First-principles data

## AuSn<sub>2</sub>Sb (R-3m), (11-20) face, thickness t = 8.4 Å
DFT-r2SCAN results
DOS within ~0.2 eV of E<sub>F</sub>: 0.426 states/eV per atom

## RuCu, thin (11-20)-oriented layer, ≈8 Å thick, Ru → Mn substitution at the outermost Ru sites
DFT-r2SCAN results
remark: doubtful
DOS within ~0.2 eV of E<sub>F</sub>: 0.777 states/eV per atom
degree of spin polarisation around E<sub>F</sub>: 26.71 %
largest on-site spin moment: 4.113 Bohr magnetons

## TiCu<sub>2</sub>Ga (Fm-3m)
DFT (LDA) results
DOS within ~0.2 eV of E<sub>F</sub>: 0.414 states/eV per atom
average electron speed at the Fermi level: 5.056 10⁵ m/s

## BaSr2In3 (P4/mmm)
optB88-vdW results
DOS within ~0.2 eV of E<sub>F</sub>: 0.675 states/eV per atom

## Ca<sub>2</sub>Pd<sub>6</sub>Sb<sub>3</sub> (P-62m), (10-10) face, thickness t = 6.6 Å
optB88-vdW results
DOS within ~0.2 eV of E<sub>F</sub>: 0.705 states/eV per atom

## Mg<sub>3</sub>Y<sub>3</sub>PdCu<sub>2</sub> (P-62m), (10-10) face, thickness t = 12.8 Å
DFT-PBEsol results
DOS within ~0.2 eV of E<sub>F</sub>: 0.925 states/eV per atom

## Ta10W (C2/m), (001) surface, 6.2 Å film
r2SCAN+D3(BJ)-ATM results
DOS within ~0.2 eV of E<sub>F</sub>: 1.080 states/eV per atom

## RhNi (I41/amd), (100) surface, 9.0 Å film
DFT (LDA) results
DOS within ~0.2 eV of E<sub>F</sub>: 1.899 states/eV per atom

## WIr3 (Pmmn), (001) surface, 9.6 Å film
DFT-PBEsol results
DOS within ~0.2 eV of E<sub>F</sub>: 1.022 states/eV per atom

## Sc3RuPd2 (P4/mmm), (101) surface, 9.2 Å film
DFT-r2SCAN results
DOS within ~0.2 eV of E<sub>F</sub>: 0.604 states/eV per atom

## Zr<sub>2</sub>Si (P-62m)
DFT-HSE06 results
DOS within ~0.2 eV of E<sub>F</sub>: 0.406 states/eV per atom

## ScHfN<sub>2</sub> (P4/mmm)
OFR2 results
DOS within ~0.2 eV of E<sub>F</sub>: 0.211 states/eV per atom
average electron speed at the Fermi level: 9.099 10⁵ m/s

## PdGa<sub>3</sub> (Cmcm), (100) face, thickness t = 8.5 Å
optB88-vdW results
DOS within ~0.2 eV of E<sub>F</sub>: 0.289 states/eV per atom

## SnSbTe<sub>3</sub> (P2<sub>1</sub>/m)
DFT-HSE06 results
DOS within ~0.2 eV of E<sub>F</sub>: 0.402 states/eV per atom

## Sr2IrN2 (I4/mmm), (001) surface, 12.4 Å film
r2SCAN+SOC results
DOS within ~0.2 eV of E<sub>F</sub>: 0.735 states/eV per atom

## Ca2Rh (I4/mcm)
r2SCAN+SOC results
DOS within ~0.2 eV of E<sub>F</sub>: 0.557 states/eV per atom